With HSE06+D3(BJ), we obtain for ordered PtSe1.4Te0.6 (space group Cm) a density of states within about 0.4 eV of the Fermi level of 0.228 states/eV per atom.
With HSE06 hybrid DFT, we obtain for Nb substituting for Al (site 3 of 3) in WAl5 (space group P6322) (1 in 30) a density of states within about 0.4 eV of the Fermi level of 0.198 states/eV per atom.
With r2SCAN meta-GGA, we obtain for Se incorporated on the O sublattice (next to 2 Cu) in CuO3Sr2 (space group Immm) (on 1 of 15 sublattice sites) a density of states within about 0.4 eV of the Fermi level of 0.132 states/eV per atom.
Calculations on Zn incorporated on the vanadium sublattice in O7V2Y2 (space group Fd-3m) (on 1 of 8 sublattice sites) with DFT (PBEsol) yield a density of states within about 0.4 eV of the Fermi level of 0.359 states/eV per atom, a spin polarisation near the Fermi level of 91.16 %, a net spin moment of the cell of 5 μB and a largest spin moment on one atom of 0.653 μB.
Calculations on NbV2W9 (space group Immm) with HSEsol (remark: doubtful: the average over energy may be far from the value at the Fermi level itself, and can even change the other way) yield a density of states within about 0.4 eV of the Fermi level of 0.342 states/eV per atom.
Calculations on Co incorporated on the Fe sublattice in Heusler Fe2MnSi (on 1 of 16 sublattice sites) with DFT (PBEsol) yield a density of states within about 0.4 eV of the Fermi level of 0.796 states/eV per atom, a spin polarisation near the Fermi level of 83.82 %, a net spin moment of the cell of 25 μB and a largest spin moment on one atom of 2.477 μB.
Calculations on In incorporated on the Sn sublattice (next to 3 Ge and 1 Si) in Ge4SiSn (space group Pm) (on 1 of 4 sublattice sites) with DFT (PBEsol) yield a density of states within about 0.4 eV of the Fermi level of 0.128 states/eV per atom.
With HISS, we obtain for Sr incorporated on the Ti sublattice in B2 RuTi (space group Pm-3m) (on 1 of 16 sublattice sites) a density of states within about 0.4 eV of the Fermi level of 0.167 states/eV per atom.